Computed values

Si(100)-(2×1) fully covered by NH$_2$–Si–Si–H dimers, all oriented the same way within the row, etch step (*Si)2(*SiH)Si(NH2) + H2O(g) + H2O(g) → (*Si)(*SiH)Si(NH2)(OH) + *SiH + H2O(g) (H2O breaking the Si-Si back bond, with a second H2O as the proton's relay), 1.18 nm² cell / r2SCAN+rVV10 / Si-O distance at the transition state (a bond that the reaction forms): 1.71 Å / O-H distance at the transition state (a bond that the reaction forms): 1.08 Å / Si-H distance at the transition state (a bond that the reaction forms): 1.96 Å / O-H distance at the transition state (a bond that the reaction breaks, shorter of two): 1.12 Å / O-H distance at the transition state (a bond that the reaction breaks, longer of two): 1.38 Å / Si-Si distance at the transition state (a bond that the reaction breaks): 3.45 Å
a-SiO$_2$ (4.1 Si-CH$_3$/nm²), etch step (*O)3Si(CH3) + H2O(g) → (*O)3Si(OH) + CH4(g) (H2O replacing CH3), at the Si that starts bonded to O at 1.62, O at 1.64, O at 1.67 and C at 1.85 Å, whose 1.85 Å bond breaks, 1.45 nm² cell / r2SCAN+rVV10 (remark: one patch of a glass that a learned potential made; one site of one small amorphous model) / Si-O distance at the transition state (a bond that the reaction forms): 1.87 Å / C-H distance at the transition state (a bond that the reaction forms): 1.36 Å / O-H distance at the transition state (a bond that the reaction breaks): 1.23 Å / Si-C distance at the transition state (a bond that the reaction breaks): 2.22 Å / lower bound on the transition state's imaginary frequency: 1127 cm-1